{"compound": "Heusler AlRu2Ti", "method": "PBEsol", "crystallographic density D_x [g/cm3]": 8.411, "average nearest-neighbor distance ⟨d_NN⟩ [Å]": 2.609, "lattice constant a [Å]": 6.025, "avg. NN distance at the Ru site (8 neighbors) [Å]": 2.609}
{"compound": "WZrTe8", "space_group": "P422, tetragonal", "method": "PBEsol", "crystallographic density D_x [g/cm3]": 7.455, "average nearest-neighbor distance ⟨d_NN⟩ [Å]": 2.840, "lattice constant a [Å]": 6.481, "unit-cell edge length c [Å]": 6.873, "avg. NN distance at the W site (8 neighbors) [Å]": 2.829}